Calculated properties

r2SCAN+rVV10 predicts that MgZnAs2 (P21/c, monoclinic) has a volumetric mass density of 4.85 g cm⁻³ and a cohesive energy of 2.78 eV atom⁻¹.

DFT (r2SCAN) predicts that Ga2SiS (I-42d) has a volumetric mass density of 3.85 g cm⁻³, a decomposition energy ΔE_d (compound minus competing phases) of 51 meV/atom and a cohesive energy of 3.66 eV atom⁻¹.

r2SCAN+rVV10 gives Ca5IBr4F5 (P4/n) a volumetric mass density of 3.91 g cm⁻³, a decomposition energy ΔE_d (compound minus competing phases) of 3 meV/atom and a cohesive energy of 4.80 eV atom⁻¹.

DFT (r2SCAN) gives Pt2ThS4 (I41/a, tetragonal) a volumetric mass density of 8.77 g cm⁻³, a decomposition energy ΔE_d (compound minus competing phases) of 70 meV/atom and a cohesive energy of 5.39 eV atom⁻¹.

DFT (r2SCAN) predicts that Pt2PI (P-4m2, tetragonal) has a volumetric mass density of 10.10 g cm⁻³, a decomposition energy ΔE_d (compound minus competing phases) of 217 meV/atom, a cohesive energy of 4.21 eV atom⁻¹ and a density of states at the Fermi level of 0.07 per eV per atom.

DFT (r2SCAN) predicts that Ti3CdN (Pm-3m, cubic) has a volumetric mass density of 6.19 g cm⁻³, a decomposition energy ΔE_d (compound minus competing phases) of 8 meV/atom, a cohesive energy of 4.88 eV atom⁻¹ and a density of states at the Fermi level of 0.61 per eV per atom.

DFT (PBEsol) gives MoRe2B (Cmcm) a volumetric mass density of 16.04 g cm⁻³, a decomposition energy ΔE_d (compound minus competing phases) of -1 meV/atom and a density of states at the Fermi level of 0.44 per eV per atom.

DFT (r2SCAN) gives Ca9Sn3N2 (P-3m1, trigonal) a volumetric mass density of 3.44 g cm⁻³, a decomposition energy ΔE_d (compound minus competing phases) of -18 meV/atom, a cohesive energy of 3.64 eV atom⁻¹ and a density of states at the Fermi level of 0.47 per eV per atom.

r2SCAN+rVV10 gives BiAsO4 (I41/a) a volumetric mass density of 7.67 g cm⁻³, a decomposition energy ΔE_d (compound minus competing phases) of -147 meV/atom and a cohesive energy of 4.30 eV atom⁻¹. Experiment gives it a density of 7.64 g/cm³ (tetrarooseveltite, scheelite type, from X-ray cell).

DFT (r2SCAN) gives PtI2 (Pnnm, orthorhombic) a volumetric mass density of 6.86 g cm⁻³ and a cohesive energy of 2.91 eV atom⁻¹. As measured, PtI2 (P21/c) has a density of 7.65 g/cm³. As measured, PtI2 (phase not stated) has a cohesive energy of 2.87 eV per atom (heats of formation).

DFT (r2SCAN) predicts that LiLaMg2 (P4/nmm) has a volumetric mass density of 3.14 g cm⁻³, a decomposition energy ΔE_d (compound minus competing phases) of 18 meV/atom, a cohesive energy of 2.33 eV atom⁻¹ and a density of states at the Fermi level of 0.36 per eV per atom.

rev-vdW-DF2 gives N2O (Pnma, orthorhombic) a volumetric mass density of 1.52 g cm⁻³ and a decomposition energy ΔE_d (compound minus competing phases) of 190 meV/atom. Experimentally, N2O (solid, Pa-3) has a density of 1.605 g/cm³ (78 K).